Computed values

bare Ir(111), Si atom (in SiH; bonded to H, and to 3 Ir of the surface) of reacted SiH2 (split into SiH (on Ir) and H (on Ir)), coverage 0.98 per nm²; r2SCAN on r2SCAN+rVV10 geometries (remark: other products may be lower); ground-state partial charge on Si from Bader analysis 1.93 e; Bader charge of Si with the core hole (hole charge included) 0.56 e; change in adsorbate Bader electron population from the ground state to the core-hole state (overestimates electron transfer) 2.03
Pt (Fm-3m), Si on Pt's site at the top of the slip by 1/6[11-2] on (111); r²SCAN; net atomic charge of Si from Bader analysis, site nearest the fault plane 1.46 e; nearest-neighbour distance of Si at the site closest to the fault plane 2.446 Å; Bader charge of Si far from the fault 1.07 e; shortest bond length of Si in the bulk-like region away from the fault 2.701 Å; relaxation volume Ω_rel in the bulk-like region distant from the fault -2.9 Å³
α-quartz SiO2 (P3221), Zr on Si's site next to interstitial H, charge +1; r²SCAN; Q_Si (Bader, single atom at r = 4.1 Å from the defect centre) 3.22 e; Q_Si (Bader, single atom at r = 4.3 Å from the defect centre) 3.23 e
beta-silicon nitride, native nitrogen interstitial (N_i), charge -1, on the N site with 3 Si at 1.73 to 1.74 Å, atom: Si with 5 N at 1.74 to 1.84 Å, 1.8 Å from the defect; r²SCAN; ground-state q_Bader(Si) 3.12 e; Bader charge difference Δq of Si (defective minus pristine crystal) 0.04 e
bare Si(100), with buckled dimers (p(2×2)), surface Si atom (bonded to 3 Si, and to Mo of the adsorbate; 0.3 Å below the adsorbate-free surface's top heavy atom) beside reacted MoOCl4 (split into Cl2MoO (on Si) and 2 × Cl (on Si)), coverage 0.85 per nm²; r2SCAN on r2SCAN+rVV10 geometries (remark: other products may be lower); ground-state partial charge on Si from Bader analysis 0.17 e; Bader charge of Si with the core hole (hole charge included) -1.02 e
pristine (010) facet of Pnma NiSi (smallest lattice constant b), surface Si atom (bonded to 4 Ni and Si, and to O of the adsorbate; 0.1 Å above the adsorbate-free surface's top heavy atom; one of 2 alike) beside reacted O2 (split into 2 × O (on Si)), coverage 0.89 per nm²; r2SCAN on r2SCAN+rVV10 geometries (remark: the thin slab distorts; the surface is metastable, as it has a lower form; other products may be lower); ground-state partial charge on Si from Bader analysis 1.10 e; Bader charge of Si with the core hole (hole charge included) 0.40 e
bare Rh(111), Si atom (bonded to N and 3 C) of intact adsorbed SiMe3(NMe2), coverage 1.01 per nm²; r2SCAN on r2SCAN+rVV10 geometries (remark: the hole is probably overscreened in this small cell); Bader charge of Si with the core hole (hole charge included) 2.02 e; change in adsorbate Bader electron population from the ground state to the core-hole state (overestimates electron transfer) 0.42
hydrogen-terminated 4H-SiC(0001) with a single Si–H bond on every outermost Si atom, surface Si atom (bonded to 3 C, and to O of the adsorbate; 0.1 Å below the adsorbate-free surface's top heavy atom) beside reacted RuO4 (split into ORu (on C and Si) and 3 × OH (with H from the slab, on Si)), coverage 1.02 per nm²; r2SCAN on r2SCAN+rVV10 geometries (remark: other products may be lower); ground-state partial charge on Si from Bader analysis 2.88 e; Bader charge of Si with the core hole (hole charge included) 2.11 e
uncovered (111) face of CoSi2 with a terminal silicon–cobalt–silicon trilayer, surface Si atom (bonded to 4 Co and 2 Si, and to C of the adsorbate; 1.0 Å below the adsorbate-free surface's top heavy atom) beside reacted CF (split into C (on Si) and F (on Si)), coverage 0.91 per nm²; r2SCAN on r2SCAN+rVV10 geometries (remark: other products may be lower); ground-state partial charge on Si from Bader analysis 0.91 e; Bader charge of Si with the core hole (hole charge included) -0.04 e
clean Ru(0001), Si atom (bonded to F and 3 C) of intact adsorbed SiMe3F, coverage 0.99 per nm²; r2SCAN on r2SCAN+rVV10 geometries (remark: at best metastable, as a reacted form is lower); ground-state partial charge on Si from Bader analysis 2.90 e
clean (-111)-oriented monoclinic HfO2 surface, Si atom (in C6H16NSi; bonded to 2 H and N, and to O of the surface) of reacted SiH3(NiPr2) (split into C6H16NSi (on O) and H (on Hf)), coverage 0.76 per nm²; r2SCAN on r2SCAN+rVV10 geometries (remark: other products may be lower); ground-state partial charge on Si from Bader analysis 2.89 e; Bader charge of Si with the core hole (hole charge included) 2.49 e; change in adsorbate Bader electron population from the ground state to the core-hole state (overestimates electron transfer) 0.29
clean Cu(111), Si atom (in SiH3; bonded to 3 H, and to 3 Cu of the surface) of the adsorbed product of the step SiH4 → SiH3* + H*, coverage 1.14 per nm²; r2SCAN on r2SCAN+rVV10 geometries (remark: the product may have lower forms); ground-state partial charge on Si from Bader analysis 1.79 e; Bader charge of Si with the core hole (hole charge included) 0.87 e; change in adsorbate Bader electron population from the ground state to the core-hole state (overestimates electron transfer) 0.92
TiSi2(001) (Strukturbericht C54, clean surface), surface Si atom (bonded to 2 Si and 2 Ti, and to N of the adsorbate; 1.1 Å above the adsorbate-free surface's top heavy atom) beside reacted Sn(NMe2)4 (split into C2H6NSn (on Si and Ti), 2 × C2H6N (on Ti) and C2H6N (on Si)), coverage 0.64 per nm²; r2SCAN on r2SCAN+rVV10 geometries (remark: the thin slab distorts; the surface is metastable, as it has a lower form; other products may be lower); ground-state partial charge on Si from Bader analysis 0.50 e; Bader charge of Si with the core hole (hole charge included) -0.23 e
bare (110) face of RuAl, Si atom (bonded to 2 H and 2 N, and to 2 Ru of the surface) of intact adsorbed SiH2(NMe2)2, coverage 1.00 per nm²; r2SCAN on r2SCAN+rVV10 geometries (remark: at best metastable, as a reacted form is lower); ground-state partial charge on Si from Bader analysis 2.26 e; Bader charge of Si with the core hole (hole charge included) 1.52 e; change in adsorbate Bader electron population from the ground state to the core-hole state (overestimates electron transfer) 0.90
bare TiN(100), Si atom (bonded to 2 N and 2 C) of intact adsorbed SiMe2(NMe2)2, coverage 0.86 per nm²; r2SCAN on r2SCAN+rVV10 geometries (remark: the hole is probably overscreened in this small cell); Bader charge of Si with the core hole (hole charge included) 2.26 e; change in adsorbate Bader electron population from the ground state to the core-hole state (overestimates electron transfer) 0.57
Al2O3 (amorphous, 7.2 surface OH per nm²), Si atom (bonded to 2 H and 2 Cl, and to O of the surface) of intact adsorbed SiH2Cl2, coverage 0.90 per nm²; r2SCAN on r2SCAN+rVV10 geometries (remark: one small patch, and a learned potential made the glass; the surface is metastable, as it has a lower form; a bond of the surface opens); ground-state partial charge on Si from Bader analysis 2.81 e; Bader charge of Si with the core hole (hole charge included) 2.11 e; change in adsorbate Bader electron population from the ground state to the core-hole state (overestimates electron transfer) 0.23
gaseous trimethoxy(phenyl)silane (SiPh(OMe)3), Si atom (bonded to 3 O and C), isolated molecule; r2SCAN on r2SCAN+rVV10 geometries; ground-state partial charge on Si from Bader analysis 3.10 e; Bader charge of Si with the core hole (hole charge included) 2.97 e
AlP (aluminum phosphide) (#216), Al-site Si at the (111) ISF, charge +1; r2SCAN (VASP); net atomic charge of Si from Bader analysis, site nearest the fault plane 1.9 e; distance from Si on the site closest to the fault plane to its nearest P neighbor 2.285 Å; off-site shift Δr(Si) at the site closest to the fault 0.00 Å; Bader charge of Si far from the fault 1.9 e; smallest silicon–phosphorus separation well away from the fault 2.286 Å; off-center displacement of Si far from the fault 0.00 Å